First-principles data

Calculations on Ge1 O4 Sn1 [Cmmm, no. 65] (ε = +3% along [010], all other strain components zero) with PBEsol yield an energy relative to the unstrained cell of 11.46 meV/atom and a uniaxial stress, positive in tension of 11.29 GPa. Calculations on Sn5SiGe6 [P31m] (+2% biaxial strain in the (0001) plane, other dimensions held) with PBE yield an energy relative to the unstrained cell of 8.221 meV/atom and a mean in-plane stress, positive in tension of 2.251 GPa. Calculations on Ge1 Si1 Sn2 [P-4m2, no. 115] ((001) plane strained biaxially by +0.5%) with PBE+D3 yield an energy relative to the unstrained cell of 0.319 meV/atom and a mean in-plane stress, positive in tension of 0.399 GPa. With PET-OMat-S (machine-learned potential), we obtain for orthorhombic MgSiN2 [Pna21] (+1.6% biaxial strain in the (001) plane) an energy relative to the unstrained cell of 6.525 meV/atom and a mean in-plane stress, positive in tension of 5.869 GPa.